Simulation summary

Formula & Functional & Interface spacing [Å] \\
\hline
V(110) on KMgF3(110) (cubic perovskite structure) & r²SCAN+rVV10 & 1.59 \\
W(110) on HfO2(001) (baddeleyite structure) & r²SCAN+rVV10 & 1.47 \\